Computed values

Crystal	Space group	Case	Theory	Mean outward shift of the defect site's first shell of neighbours [Å]	Largest shift of a host atom [Å]
Nb3Mo4	R3m	neutral Nb vacancy (site 3 of 3), 28-atom cell	DFT (r2SCAN)	-0.045	0.130